r2SCAN+rVV10 run on (111) surface of TiN with a full oxygen overlayer where the next nitrogen layer would lie and hydrogen on every third oxygen atom, surface Ti atom (bonded to 3 O, and to N of the adsorbate; 0.6 Å above the adsorbate-free surface's top heavy atom) beside adsorbed atomic N, adsorbed at an areal density of 1.08/nm² (remark: an idealized termination; a bond of the surface opens) finished: length of the shortest titanium–oxygen bond = 1.82 Å, maximum bond distance r_max(Ti–O) = 1.87 Å, surface–adsorbate Ti–N bond length = 1.85 Å
r2SCAN+rVV10 run on hydroxylated tetragonal SrTiO3(001), SrO-ended, with 3.3 OH that bridge two Sr and 3.3 lattice OH per nm², surface Ti atom (bonded to 6 O; 3.6 Å below the surface's top heavy atom; one of 4 alike) (remark: the real surface's full reconstruction is left out; the surface is metastable, as it has a lower form) finished: length of the shortest titanium–oxygen bond = 1.93 Å, maximum bond distance r_max(Ti–O) = 2.09 Å